Calculated properties

Cd<sub>2</sub>ZnSeTe<sub>2</sub> (I-4m2), (100) surface, 11.0 Å thick layer
functional: HSEsol
computed E<sub>g</sub> (direct): 1.965 eV

HfZr<sub>2</sub>Ga<sub>2</sub> (P4/mbm)
functional: MS-PBEl
remark: doubtful: it includes the strain energy of another functional's geometry
E<sub>form</sub>: -0.59 eV/atom

TlSe-type KInS<sub>2</sub>, (101) surface, 12.6 Å thick layer
functional: PBEsol+D3
EA: 2.45 eV

D019 Ti3In (P63/mmc), Mn substituting for Ti, 1 in 18
functional: r²SCAN
remark: doubtful: the cells may be in different spin or electronic states, so their differences needn't come from the stated change
density of electronic states g(E) within roughly 0.4 eV on either side of the Fermi level: 0.903 states/eV per atom

Hf<sub>2</sub>Zr<sub>2</sub>NbN<sub>5</sub> (Imm2), (010) surface, 9.0 Å thick layer
functional: GGA-PBEsol
WF: 2.42 eV

LaLuSc<sub>2</sub>O<sub>6</sub> (Imm2), substitutional Mg impurity at the Sc site, 1/6 substitution
functional: r²SCAN
a-axis lattice constant: 5.641 angstrom
unit cell dimension b: 8.080 angstrom
c lattice constant: 5.566 angstrom
average distance from the impurity site to the 6 nearest atoms: 2.091 angstrom
change in cell volume per atom: -0.716 %

BaMg2FeH8 (P-3m1), (10-10) surface, 11.7 Å film
functional: r²SCAN
EA: 2.09 eV

Pd<sub>5</sub>Zn<sub>6</sub> (C2/m), (010) surface, 12.8 Å thick layer
functional: HISS
density of electronic states g(E) within roughly 0.2 eV on either side of the Fermi level: 0.234 states/eV per atom

Rb<sub>4</sub>IrO<sub>4</sub> (C2/m), (010) surface, 9.7 Å thick layer
functional: r²SCAN
EA: 2.96 eV

Ba<sub>2</sub>FeNbO<sub>6</sub> (P4/mmm), neutral Fe-on-Nb antisite defect, cell size N<sub>atoms</sub> = 40
functional: HSE
remark: not the ground state
density of electronic states g(E) within roughly 0.4 eV on either side of the Fermi level: 0.003 states/eV per atom
net spin magnetisation per cell: 23 μB
highest spin moment of any atom: 4.199 μB

Hf2PtSe4TeS (Cm)
functional: vdW-DF3-opt2
E<sub>form</sub>: -0.99 eV/atom

Ba<sub>4</sub>SrZn<sub>5</sub> (P4/mmm), (110) surface, 5.6 Å thick layer
functional: HSE12s
computed E<sub>g</sub>: 0.00 eV

Pd<sub>2</sub>Au<sub>2</sub>Bi (P4/mbm), (100) surface, 3.6 Å thick layer
functional: GGA-PBEsol
surface formation energy: 1.28 J/m^2

Ba<sub>2</sub>MgAg<sub>3</sub>Sn<sub>4</sub> (P-4m2), neutral Ag vacancy defect (5-fold site), cell size N<sub>atoms</sub> = 30
functional: r²SCAN
average outward displacement of the defect's nearest neighbors: -0.106 angstrom
maximum atomic displacement in the host lattice: 0.154 angstrom

BaTl<sub>2</sub>S<sub>2</sub> (R-3m), substitutional Cd impurity at the Tl site, 1/14 substitution
functional: rVV10
substitution energy E<sub>sub</sub>: 0.72 eV

Zn4CdS3Se2 (Immm)
functional: r²SCAN
volume: 18.1 Å3/atom

GaSnBi (I4mm), (110) surface, 12.2 Å film
functional: HSE
remark: doubtful: it includes the strain energy of another functional's geometry
surface formation energy: 0.33 J/m^2

Hf<sub>3</sub>Sn<sub>2</sub>S<sub>3</sub>Se<sub>7</sub> (P3m1), substitutional Cl impurity at the S site (site 2 of 3), 1/9 substitution
functional: r2SCAN+D3(BJ)
remark: doubtful
net spin magnetisation per cell: 0.473 μB
highest spin moment of any atom: 0.081 μB

VAlO<sub>3</sub> (P2<sub>1</sub>/m)
functional: HISS
remark: not the ground state
net magnetic moment μ: 0.40 μB/atom

Mg<sub>2</sub>NiS<sub>4</sub> (Cmmm)
functional: TPSS
remark: doubtful: the gap is so narrow that the bands may be inverted
m<sub>h</sub>* (harmonic average over directions): 1.202 m₀

Fe<sub>2</sub>PtNi (R-3m)
functional: GGA-PBEsol
density of electronic states g(E) within roughly 0.2 eV on either side of the Fermi level: 0.892 states/eV per atom
Fermi velocity averaged over the Fermi surface: 3.442 10⁵ m/s
near-E<sub>F</sub> spin polarization: -58.87 %
highest spin moment of any atom: 2.730 μB

Ti4Mo (I4/m), (100) surface, 3.6 Å film
functional: GGA-PBEsol
WF: 3.79 eV

Ti<sub>4</sub>AgGa<sub>3</sub> (P4/mmm)
functional: GGA-PBEsol
density of electronic states g(E) within roughly 0.4 eV on either side of the Fermi level: 0.825 states/eV per atom

ZrNbCAs (P-3m1), neutral As-on-C antisite defect (next to 6 Nb), cell size N<sub>atoms</sub> = 32
functional: HSE
density of electronic states g(E) within roughly 0.4 eV on either side of the Fermi level: 0.217 states/eV per atom

SrMg<sub>2</sub>Rh (Cmcm), (001) surface, 8.0 Å thick layer
functional: HSE
computed E<sub>g</sub>: 0.00 eV

BaIrP (P213), Se substituting for P, 1 in 8
functional: PET-OMat-S (machine-learned potential)
substitution energy E<sub>sub</sub>: 0.32 eV

B<sub>5</sub>PAs<sub>3</sub>Sb (R3m), (11-20) surface, 3.4 Å thick layer
functional: r²SCAN
⟨d<sub>NN</sub>⟩: 1.960 angstrom
extent of the slab's atomic coordinates along the surface normal: 2.578 angstrom
separation of the closest pair of atoms: 1.837 angstrom

Zn<sub>3</sub>PBrI<sub>2</sub> (Pm), neutral I vacancy defect (2-fold site), cell size N<sub>atoms</sub> = 28
functional: r2SCANh
computed maximum bandgap in the neighbourhood of the Fermi energy: 1.257 eV
computed energy gap between occupied and unoccupied states: 1.146 eV
net spin magnetisation per cell: 1 μB
highest spin moment of any atom: 0.246 μB

Hf<sub>10</sub>VSnSb<sub>4</sub> (C2), substitutional P impurity at the Sb site, 1/8 substitution
functional: SevenNet-l3i5 (machine-learned potential)
substitution energy E<sub>sub</sub>: -1.07 eV

AlB2-type NbB<sub>2</sub> (P6/mmm), substitutional Re impurity at the Nb site, 1/8 substitution
functional: HSE
density of electronic states g(E) within roughly 0.4 eV on either side of the Fermi level: 0.290 states/eV per atom

NaAg<sub>2</sub>Cl<sub>3</sub> (I4/mmm)
functional: GGA-PBEsol
single-crystal elastic constant C44: 8.51 GPa
Poisson's ratio (Voigt–Reuss–Hill average): 0.385
v<sub>L</sub> (polycrystal): 3.639 km/s
transverse wave speed c<sub>T</sub> in a polycrystalline solid: 1.576 km/s
Θ<sub>D</sub> (elastic): 193.4 K

CsKZnSn (Ama2), (010) surface, 12.3 Å thick layer
functional: HSE
remark: doubtful: the gap is so narrow that the bands may be crossed or inverted
computed E<sub>g</sub>: 0.07 eV